Calculated properties

low-density non-crystalline InGaZnO4 (mass density 5.53 g/cm³), O atom (bonded to 1 In, 1 Ga and 1 Zn; 2.75 Å from the defect) at interstitial H (charge +1; as a hydroxyl; nearest metals In at 2.6 Å, Ga at 2.6 Å, In at 3.0 Å, Ga at 3.0 Å and Zn at 3.5 Å) by DFT (r2SCAN) (remark: not checked against measurements; a learned potential made the glass; includes a lasting rearrangement of the glass; without the cell's charged background, about 0.2 eV higher per unit of positive charge; with the core hole its sign may differ) => initial-state O 1s binding-energy shift (relative to its element's mean in the defect-free film) 0.05 eV, initial-state O 1s binding-energy shift (relative to the same atom without the defect) 0.18 eV